Compound; Space group; System; Method; Remark; Work function φ [eV]; expt.
paramontroseite VO2(100) slab; -; thickness t = 9.3 Å; WC; -; 5.58; VO2 (P21/c): work function 4.81 eV
Nb4Mo3Ru2; P-3m1; (10-10) surface, 7.7 Å film; rVV10; -; 4.23; -
HfTi2Te6; -; neutral Ti-site vacancy (V_Ti) in a sheet, 36 atoms/cell; r2SCAN+D3(BJ); -; 5.44; -
ZrRu2Si2; -; film with its surfaces parallel to the (100) planes, ca. 8 Å thick, in the ordered crystal's own setting, outermost Ru sites occupied by Co; DFT-PBEsol; -; 4.60; -
LuCuAs2(100) slab; P4/nmm, tetragonal; thickness t = 3.8 Å; mBEEF; doubtful; 4.51; -
CaAuZn2(010) slab; Cmcm, orthorhombic; thickness t = 9.9 Å; HSEsol; -; 2.86; -
Ca4Au2Ge; R-3m; (10-11) surface, 12.9 Å film; r2SCAN+rVV10; -; 2.80; -
TiIrO4(110) slab; I41md, tetragonal; thickness t = 4.6 Å; DFT-HSE06; -; 6.92; -
V; -; film with its surfaces parallel to the (0001) planes, roughly 11 angstroms thick; DFT-r2SCAN; -; 3.91; -
MnCo4(110) slab; I4/m, tetragonal; thickness t = 3.9 Å; DFT-HSE06; -; 3.97; -
Rh3NiB2; C2/m; (100) surface, 16.4 Å film; r2SCAN+rVV10; -; 4.89; -
WSeTe; -; sheet; DFT-PBEsol; -; 4.55; -
Cr5MnRh6(010) slab; Cmmm, orthorhombic; thickness t = 16.9 Å; DFT-r2SCAN; "not the ground state; doubtful"; 4.65; -
ZrAuGa(001) slab; Pnma, orthorhombic; thickness t = 11.8 Å; r2SCAN+D3(BJ)-ATM; -; 4.06; -
KRh2P2(101) slab; I4/mmm, tetragonal; thickness t = 11.1 Å; DFT (LDA); -; 4.60; -
DyAgTe2(100) slab; P-421m, tetragonal; thickness t = 3.5 Å; DFT-PBEsol; -; 5.03; -
Rh2Zn(001) slab; I4/mmm, tetragonal; thickness t = 16.4 Å; v2-sregTM; -; 5.17; -
CoSn2; -; film with its surfaces parallel to the (100) planes, roughly 13 Å in thickness, outermost Sn sites occupied by Zr; DFT (LDA); -; 3.17; -
Mo3CrC4(100) slab; Imm2, orthorhombic; thickness t = 7.1 Å; DFT (LDA); -; 4.60; -
Sc2ZnGa(110) slab; Fm-3m, cubic; thickness t = 11.7 Å; N12; -; 3.62; -
CaAgGe2(010) slab; P21/m, monoclinic; thickness t = 8.5 Å; DFT-r2SCAN; -; 4.04; -
CrIr(11-20) slab; P-6m2, hexagonal; thickness t = 4.0 Å; DFT-r2SCAN; doubtful: the cells may be in different spin or electronic states, so their differences needn't come from the stated change; 4.09; -
PdAu4In; -; film with its surfaces parallel to the (100) planes, ca. 9 Å thick, in the ordered crystal's own setting, outermost Au sites occupied by Ag; DFT-PBEsol; -; 4.40; -
MnPtGe(11-20) slab; P-6m2, hexagonal; thickness t = 8.5 Å; MS-B86bl; -; 4.57; -